First-principles data

Calculations on tetragonal Co4Ti3 [#139] with PBEsol yield a lowest optical phonon frequency at Γ (imaginary shown as negative) of 102.7 cm^-1.
Calculations on LaAgGe2Al [I-4m2] with PET-OMat-S (machine-learned potential) yield a cell volume per atom of 21.1 Å³ per atom.
With PET-OMat-S (machine-learned potential), we obtain for rhombohedral Sn5In2 [#166] (remark: without LO-TO splitting) a highest Γ-point phonon frequency of 93 cm^-1.
With r2SCAN, we obtain for rhombohedral ordered Al0.5Ga0.5 [#166] a unit cell dimension a of 2.930 Å, a ρ of 4.848 g/cm3, a mean nearest-neighbor separation of 2.797 Å, a shortest bond length from Ga to its first coordination sphere of 2.797 Å and a distance from gallium to the furthest atom in its first coordination sphere of 2.930 Å.
With PBEsol+D3(BJ), we obtain for rhombohedral Cu3TeO3F3 [#146] an average DOS within approximately ±0.2 eV of the Fermi level of 0.542 states/eV per atom, a degree of spin polarisation around EF of -77.33 % and a largest single-site spin moment (m_max) of 0.598 μ_B.
With PBEsol, we obtain for tetragonal Sn2AlNi3 [#123] (at 2.5 GPa) a cell volume per atom of 14.0 Å³ per atom.
Calculations on tetragonal PtCoTi6 [#139] (-2% biaxial strain in the (001) plane) with r2SCAN yield a unit cell dimension a of 4.246 Å, a cell length c of 13.65 Å, a ρ of 7.305 g/cm3, a mean nearest-neighbor separation of 2.683 Å, a shortest bond length from Co to its first coordination sphere of 2.647 Å and a distance from cobalt to the furthest atom in its first coordination sphere of 2.647 Å.
Calculations on triclinic C50H48N6O2 [#2] with LDA (remark: doubtful: it includes the strain energy of another functional's geometry) yield an E_form of -0.06 eV per atom.